Simulation summary

ordered Zr0.25Ti0.75O2 (space group Pm), Ga incorporated on the Ti sublattice (Ga_Ti) (site 1 of 3), 1 in 6 by PBE (remark: doubtful: it includes the strain energy of another functional's geometry) → energy of substitution 6.30 eV
In3Ga3Se2Te4 (space group Cm) by PBE+D3(BJ) → average volume per atom 31.0 Å^3/atom